Computed values

Calculations on dissolved Ni in IrSi in Pnma (rich limits set by the pure elements or spontaneous vacancies, ignoring other compounds) with r2SCAN (remark: this method missed its lab check; this route is in doubt) yield an Ir-rich equilibrium activation enthalpy of diffusion via V_Ir, with its most stable site as the zero of energy of 4.84 eV, an equilibrium activation energy for diffusion by the Si vacancy mechanism, relative to its most stable site (Ir-rich limit) of 3.57 eV, an equilibrium activation energy for diffusion by the Ir vacancy mechanism, relative to its most stable site (Si-rich limit) of 3.37 eV and a Si-rich equilibrium activation enthalpy of diffusion via V_Si, with its most stable site as the zero of energy of 7.95 eV. Calculations on the gas-phase reaction Zr(OtBu)4 + NH3 → Zr(NH2)(OtBu)3 + tBuOH with transition-state theory on ωB97M-V//PBE0-D3(BJ) (remark: not checked against measurements; the saddle lies below the separated products; the barrier from the reactants' complex may be much higher) yield a log10(k′/s⁻¹), with k′ the pseudo-first-order rate constant at 100 Pa co-reactant and 200 °C of -4.0 and a log10(k′/s⁻¹), with k′ the pseudo-first-order rate constant at 100 Pa co-reactant and 400 °C of -2.8. With PBE0-D3(BJ)//ωB97X-D3(BJ), we obtain for gaseous Y(OAc)3 (name: tris(acetato)yttrium) (remark: not checked against measurements) a vertical ionisation energy (VIE) of 9.96 eV and an AIE of 9.61 eV. With r2SCAN on HSE06 geometries, we obtain for the (C_{Ge}–Vac_{Ge}) defect complex in germanium (at the measured lattice, charge -1, spin 1/2, about Cs symmetry, nucleus: Ge with 4 Ge at 2.44 to 2.48 Å, 3.55 Å from the atom with the most spin, mean of 2 alike) (remark: sensitive to the k-mesh; rough, as it's sensitive to the k-mesh; the isotropic part lacks core polarization) an isotropic ⁷³Ge hyperfine constant of -14.9 MHz and an anisotropic ⁷³Ge hyperfine coupling constant b (A∥ = a + 2b) of -2.86 MHz. Calculations on CH3OH on Ru(10-15) in the presence of preadsorbed EtCp (1.8 ligands/nm²) (1.69 nm² cell) with rev-vdW-DF2 (remark: this method missed its lab check on clean surfaces; the clean surface's cell may differ in width) yield an E_ads − E_ads(clean surface), positive if weaker of 0.25 eV. With r2SCAN, we obtain for an O atom (bonded to 2 In and 2 Zn; 3.22 Å from the defect) at an O vacancy holding one H (charge -1; as H on metal; the missing O was bonded to 1 Ga and 3 Zn; nearest metals Ga at 1.8 Å, Zn at 1.9 Å, Zn at 2.5 Å, Zn at 2.9 Å and Zn at 3.3 Å) in amorphous 2:1:3 indium-gallium-zinc oxide (remark: such values missed their lab check; a learned potential made the glass; it may ionize in a larger cell; metals trap two of the electrons, and in HSE06 such forms are almost never as stable as charge +1) a nuclear quadrupole coupling constant C_Q of ¹⁷O of 2.79 MHz and an EFG tensor asymmetry of 0.14. With PBEsol at r2SCAN's lattice, we obtain for the (C_{O}–Si_{Hf}) defect complex in polar orthorhombic hafnium oxide in Pca2_1, #29 (charge +2, at a 4-fold site of O, C1 symmetry, local vibrational mode: the 2nd highest of 3) (remark: its lab check passed, but had no case like this; the structure may be metastable in r2SCAN) a vibrational wavenumber in the harmonic approximation using a cell with 96 sites and a single k point of 874 cm^-1. Calculations on interstitial Co in amorphous Ga2O3 (charge +2, Fermi level at mid-gap, mean over cells' lowest sites) with r2SCAN (remark: not checked against measurements; a learned potential made the glass) yield a solution energy with respect to elemental bulk Co of -1.47 eV and a solution energy with a gas-phase Co atom as reference of -6.09 eV. Calculations on the etch step (*O)3Si(OH) + HF(g) + H2O(g) → (*O)2SiF(OH) + *OH + H2O(g) (HF breaking the Si-O back bond, with H2O as the proton's relay) on amorphous SiO2 (4.1 OH/nm²) (at a site where one Si atom starts bonded to O at 1.60, O at 1.63, O at 1.64, O at 1.64 Å, 1.45 nm² cell) with transition-state theory on rev-vdW-DF2//r2SCAN+rVV10 (remark: r2SCAN+rVV10 missed its lab check on barriers; a higher saddle may lie on the way; one patch of a glass that a learned potential made; one site of one small amorphous model; the products lie above the transition state; the surface is metastable, as it has a lower form) yield a log10 of the rate coefficient in s⁻¹ for crossing the activation barrier from the adsorbed state, 25 °C of -5.8, a log10 of the rate coefficient in s⁻¹ for crossing the activation barrier from the adsorbed state, 250 °C of 2.1 and a log10 of the rate coefficient in s⁻¹ for crossing the activation barrier from the adsorbed state, 600 °C of 6.3. Calculations on the reaction Si-Si + H2 → Si-H + H-Si of one molecule with one Si-Si bond in silicon-rich amorphous SiN:H network in which H makes up 13% of the atoms (Si52N56H16 cell) (at one 2.37 Å bond picked as typical, with the attacked Si bonded to 1 H, 2 N and 1 Si, and the leaving Si to 2 N and 2 Si at angles of 105°, 115° and 124° to the bond) with rev-vdW-DF2 on r2SCAN+rVV10 geometries (remark: not checked against measurements; the glass is a bond-switching model) yield a ΔE(free molecule + empty glass → pre-reaction complex) of 1.67 eV. With r2SCAN, we obtain for a Ga atom (bonded to 5 O; 3.92 Å from the defect) at an O vacancy (charge +2; the missing O was bonded to 1 Ga and 3 Zn; nearest metals Ga at 2.1 Å, Zn at 2.2 Å, Zn at 2.3 Å, Zn at 2.4 Å and Zn at 3.7 Å) in a-GaZnO (Ga:Zn = 1:1) (remark: such values missed their lab check; a learned potential made the glass) a ⁷¹Ga quadrupole coupling constant (C_Q) of -20.2 MHz and an EFG tensor asymmetry of 0.86. Calculations on the (Mn_{Ga}–P_{N}) defect complex in gallium nitride (charge 0, spin 2, about C3v symmetry, nucleus: Ga with 4 N at 1.92 to 1.96 Å, 3.25 Å from the atom with the most spin, mean of 6 alike) with HSE06 (remark: the isotropic part lacks core polarization) yield a principal value of A(⁶⁹Ga) closest to zero of 15.1 MHz, a ⁶⁹Ga principal hyperfine coupling constant (second largest in magnitude) of 15.9 MHz and a ⁶⁹Ga principal hyperfine coupling constant (largest in magnitude) of 18.6 MHz. With rev-vdW-DF2//r2SCAN+rVV10, we obtain for the ligand transfer F* + Al(CH3)2(OCH3) → OCH3* + AlF(CH3)2, which hands OCH3 to a top Zr atom (originally bonded to 6 F) on β-ZrF4(100) surface (1.54 nm² cell) (remark: r2SCAN+rVV10 missed its lab check on barriers; a higher saddle may lie on the way; a lower path may exist; a more strongly bound state lies off this path) an effective barrier including desorption, defined as the largest rise from any state to a later state of 1.45 eV. With r2SCAN, we obtain for interstitial P in amorphous TaB2 (relaxed from the largest voids, mean over sites) (remark: not checked against measurements; a learned potential made the glass) a solution energy with respect to elemental bulk P of 1.27 eV. Calculations on HfO2:(Mg,Ta) in the polar Pca2₁ phase, on 3.12% and 6.25% of cation sites respectively (stress-free, one quasi-random Hf29Ta2MgO64 cell) with HSE06 (remark: not checked against measurements) yield an a of 5.239 Å, a lattice parameter b of 5.020 Å and a c of 5.052 Å. Calculations on a surface N atom (bonded to H and 2 Si; 0.4 Å below the adsorbate-free surface's top heavy atom; one of 2 alike) beside reacted SiH2(NHtBu)2 (split into C8H19N2Si (on N and Si), H (on Si) and 2 × H (on N)) on bare β-Si3N4 (0001) surface (coverage 0.67 per nm²) with HSE06 ΔSCF on r2SCAN+rVV10 geometries (remark: its lab check passed, but had no case like this; the surface is metastable, as it has a lower form; other products may be lower) yield a N 1s BE (vs. E_vac of the adsorbate-free surface, one-point calibration to experiment) of 402.89 eV and a N 1s core-level shift with respect to the substrate line of 0.23 eV. With B3LYP-D4/C-PCM, we obtain for the aqueous cleavage of the Si-H bond of SiH2(NH2)-H (a cluster model of hydrogen-rich nitride or polysilazane) by water (3 further explicit waters, in pure water, associative path) (remark: this method missed its lab check; probably overstates the barrier, as another protonated group would leave first) a G(top) − G(bottom) at 25 °C for the two points that set the ωB97M-V barrier of 95.5 kJ mol⁻¹. Calculations on the first transition state in the aqueous cleavage of the Si-Si bond of SiH2-Si on an edge of a ten-atom cage cut from silicon and capped with H, as on a (100) face (a cluster model of silicon) by OH⁻ with N(CH3)4⁺ (3 further explicit waters, etchant at 1 mol/L, its parts already together, associative path; at this point: Si-O forms) with B3LYP-D4/C-PCM yield an interatomic distance r(Si-Si) for the bond to the departing group of 2.339 Å, an absolute value of the imaginary frequency of 87 cm^-1, a forming Si–O bond distance of 2.398 Å and an angle between the forming bond and the leaving-group bond of 87 °. Calculations on an O dangling bond (backed by one Al and one H) with added H near the interface of amorphous Al2O3 on monolayer WSe2 (1.9 Å into the amorphous Al2O3 from interface 2) with HISS (remark: one site in one model; includes a wider rearrangement of the stack; a lower structure may be missing; not checked against measurements) yield a binding energy (positive if bound) relative to a free H atom, Fermi level at the VBM of monolayer WSe2 of 3.90 eV, an Eb relative to an isolated H atom (positive if bound), EF at midgap of monolayer WSe2 of 2.99 eV and an atomic H binding energy (positive if bound), EF at the CBM of single-layer WSe2 of 2.08 eV. With RPBE, we obtain for Zr diffusion in bulk fcc Cu (remark: the same calculation in r2SCAN missed its lab check) a substitutional Zr energy relative to the most stable Zr site there of 0.00 eV and a substitutional zirconium–copper vacancy pair energy relative to the most stable zirconium state there of 0.81 eV. Calculations on an O atom (of a hydroxyl; neighbours Ga at 1.99 Å (which has 5 O), Ga at 2.01 Å (6 O), In at 2.31 Å (6 O); H at 1.022 Å; 1.02 Å from the defect) at interstitial H (charge +1; as a hydroxyl; nearest metals Ga at 2.4 Å, Ga at 2.4 Å, Ga at 2.4 Å, In at 2.8 Å and In at 2.9 Å) in a-InGaO (In:Ga = 2:1) with r2SCAN (remark: such values missed their lab check; a learned potential made the glass; the sign means little, as η is near 1) yield a nuclear quadrupole coupling constant C_Q of ¹⁷O of -2.96 MHz and an EFG tensor asymmetry of 1. Calculations on the (Ag_{Zn}–Vac_{O}) defect complex in zinc oxide (charge 0, spin 1/2, about Cs symmetry, nucleus: O with 4 Zn at 1.95 to 1.99 Å, 3.49 Å from the atom with the most spin, mean of 2 alike) with DD-PBE0 on HSE06 geometries (remark: this charge is never the stable one) yield a ¹⁷O isotropic hyperfine coupling constant of -16.2 MHz, an anisotropic part b of the ¹⁷O hyperfine interaction (A∥ = a_iso + 2b) of -5.18 MHz, a ¹⁷O quadrupole coupling constant of -0.71 MHz and a net spin within the atom's Voronoi cell of 0.032 electrons. Calculations on gaseous Li(OH) (name: hydroxolithium) with binary-encounter-Bethe (BEB) theory on Hartree-Fock orbitals with an ωB97M-V threshold (remark: this method missed its lab check) yield a maximum total electron-impact ionization cross section of 4.37 Å². With r2SCAN+rVV10 with HSE06 band edges, we obtain for Re_{Mg} in ordered Mg0.75Cd0.25Te in P-43m, #215 (an ordered alloy) (remark: spin-orbit coupling matters here, and is left out; less sure for a partly filled d or f shell; a charge may not be stable; an unsure finite-size correction; the host's gap may be too narrow) a charge-state transition level (3+/2+) referenced to the VBM of 0.15 eV and a charge-state transition level (3+/2+) under the CBM of 2.60 eV.